Task: estimate the r²SCAN result for Sc₂HgTl [Fm3̄m].
Answer: plasma frequency 3.98 eV, root-mean-square Fermi velocity 5.21 ×10⁵ m/s, figure of merit ρ_0λ 19.2 ×10⁻¹⁶ Ω m² and transport spin polarization P_t -53 %

Task: estimate the r2SCAN+rVV10 result for PHSF2 [P21/c].
Answer: bulk modulus B 10 GPa

Task: estimate the r2SCAN+rVV10 result for Y₃BSe₆ [Cmc2₁].
Answer: E_hull 71 meV/atom, cohesive energy per atom 5.19 eV/atom and D_calc 5.12 g/cc

Task: estimate the r²SCAN result for Ba₃Tm₂ReO₉ [P3̄m1].
Answer: mean Ba Bader volume 23.0 Å^3, mean Tm Bader volume 11.8 Å^3, mean Re Bader volume 9.2 Å^3 and mean O Bader volume 13.7 Å^3

Q: What does r²SCAN give for ThCo₂Si₂ [I4/mmm]?
A: The theoretical bandgap is 0.00 eV.

Task: estimate the r²SCAN result for Ru₅GeSi₄ [P4/mmm].
Answer: L* value 70, a* coordinate in CIELAB color space 1, CIELAB yellow-blue coordinate b* -3 and colour coordinate C* (CIELAB) 4

Q: What does r2SCAN+rVV10 give for BaHoAgSe₃ [Cmcm]?
A: The DOS effective mass m_d* of the conduction band is 0.70 mₑ, the 300 K effective density of conduction-band states N_C is 1.5e+19 cm^-3, the energy separation between the two lowest conduction bands is 0.34 eV, the hole effective mass is 0.63 mₑ, the valence-band density-of-states effective mass is 0.68 mₑ and the N_v at 300 K is 1.4e+19 cm^-3.

Q: What does r²SCAN give for Zr2Pt2In [P4/mbm]?
A: The number of electrons in occupied 4d states per Zr atom is 3.0, the DOS-weighted average of E − E_F over occupied Zr 4d states is -2.87 eV, the number of electrons in occupied 5d states per Pt atom is 8.9, the DOS-weighted average of E − E_F over occupied Pt 5d states is -4.02 eV, the number of electrons in occupied 5s states per In atom is 1.2 and the DOS-weighted average of E − E_F over occupied In 5s states is -6.16 eV.

Q: What does r²SCAN give for Yb₂NCl₃ [P1̄]?
A: The site-resolved magnetic moment (N) is 0.17 μB.

Task: estimate the r2SCAN+rVV10 result for Cu2At3 [Imm2].
Answer: 400–700 nm absorption cross section per volume of a sphere in water in the small-particle limit 2.8 μm²/μm³ and 700–1350 nm absorption cross section per volume of a sphere in water in the small-particle limit 24 μm²/μm³

Task: estimate the r²SCAN result for Ta₅V₅Si₆ [Amm2].
Answer: total spin moment (SOC included) 1.62 μB per formula unit

Q: What does r2SCAN+rVV10 give for CaSn₅Cl₁₂ [C2/m]?
A: The V_zz(Ca) is 1.61 ×10²¹ V/m², the asymmetry parameter η of the Ca EFG tensor is 0.01, the magnitude of the Ca quadrupole coupling constant is 1.59 MHz and the highest pure quadrupole resonance frequency of calcium is 0.341 MHz.

Task: estimate the r2SCAN+U result for Ba₂Cu₂FeF₁₁ [P3₂].
Answer: formation enthalpy -2.98 eV/atom

Q: What does r²SCAN give for AgTaO2(SeO3) [Pbcm]?
A: The DOS effective mass m_d* of the conduction band is 1.7 mₑ, the 300 K effective density of conduction-band states N_C is 5.4e+19 cm^-3, the energy separation between the two lowest conduction bands is 0.00 eV, the hole effective mass is 4.7 mₑ, the valence-band density-of-states effective mass is 9.3 mₑ and the N_v at 300 K is 7.1e+20 cm^-3.

Task: estimate the r²SCAN result for PdPt₃As [Cmcm].
Answer: average volume per atom 16.2 Å³/atom

Q: What does r²SCAN give for Ta₆Fe₅Rh [Immm]?
A: The mean Ta Bader volume is 14.6 Å^3, the mean Fe Bader volume is 13.9 Å^3 and the mean Rh Bader volume is 18.7 Å^3.

Q: What does r2SCAN+rVV10 give for Ba₃Zn₂As₄ [C2/m]?
A: The density of electronic states at ε_F is 0.089 per eV per atom.

Task: estimate the r²SCAN result for TlVPS₅ [C2/m].
Answer: electron band mass 5.10 mₑ

Q: What does r²SCAN give for NiCu₅Al₂ [Pbam]?
A: The mean Ni Bader volume is 14.5 Å^3, the mean Cu Bader volume is 13.4 Å^3 and the mean Al Bader volume is 6.8 Å^3.

Q: What does r²SCAN give for Sc₃PaS₆ [P2₁/m]?
A: The saturation magnetic polarisation J_s is 0.082 T and the spin polarisation P(E_F) is 53 %.

Task: estimate the r2SCAN+U result for CsTiP₂O₇ [P2₁/c].
Answer: bulk modulus divided by modulus of rigidity 1.55, longitudinal acoustic velocity 5.48 km s⁻¹, sound velocity v_T (shear mode) 3.23 km s⁻¹, mean sound velocity v_m 3.58 km s⁻¹, T_D 434 K and lower limit of lattice thermal conductivity 1.1 W/mK

Task: estimate the r²SCAN result for LaPt₄ZnAl₂ [R3̄m].
Answer: average Bader charge of La 1.68 e, average Bader charge of Pt -1.61 e, average Bader charge of Zn 0.67 e and average Bader charge of Al 2.05 e

Task: estimate the r²SCAN result for ZrCuGaAl [Pmmm].
Answer: reflectance at 450 nm 50 %, reflectance at 550 nm 44 %, reflectance at 633 nm 45 % and reflectance at 650 nm 45 %

Q: What does r²SCAN give for Sr₃V₂H₂O₅ [Immm]?
A: The single-crystal elastic constant C44 is 95.3 GPa, the single-crystal elastic constant C55 is 65.6 GPa and the single-crystal elastic constant C66 is 71.0 GPa.